[HSE06 on r2SCAN geometries] a-InGaZnO4 model prepared by cooling at 3 K/ps, Zn atom (bonded to 4 O; 3.04 Å from the defect) at interstitial H (charge -1; as H on metal; nearest metals In at 1.9 Å, In at 2.0 Å, Ga at 2.7 Å, Ga at 2.8 Å and Zn at 3.0 Å) (remark: such values missed their lab check; a learned potential made the glass; usually not the lowest form at this charge): C_Q(⁶⁷Zn) = -19.7 MHz